Computed values

[r2SCAN on r2SCAN+rVV10 geometries] a free-standing (-111) film of 5 cation layers cut from monoclinic (P21/c) HfO2, with 4 H2O taken up on each face per 44 Å² cell (remark: not checked against measurements; some molecules are loosely bound and turn easily; sensitive to the arrangement of H): unsigned vacuum potential jump ΔV_vac between opposite faces = 0.06 eV
[HSE06 on r2SCAN+rVV10 geometries] substrate-free ZrO₂ film with a thickness of 2 cation layers, cut parallel to the (100) plane of the polar Pca21 crystal, polar axis [001], H₂O-covered surfaces (2 H₂O/26 Å² each) (remark: not checked against measurements; sensitive to the arrangement of H): unsigned vacuum potential jump ΔV_vac between opposite faces = 0.00 eV
[HSE06 on r2SCAN+rVV10 geometries] a free-standing (010) film of 6 cation layers cut from polar orthorhombic (Pca21) Hf0.5Zr0.5O2, polar axis c, Hf and Zr in alternate planes, with 2 × (O replaced by NH) on each face per 27 Å² cell (remark: not checked against measurements; sensitive to the arrangement of H): unsigned vacuum potential jump ΔV_vac between opposite faces = 0.01 eV, ionization potential change ΔI compared with the bare slab (bulk valence band top to vacuum level, both faces averaged) = -1.57 eV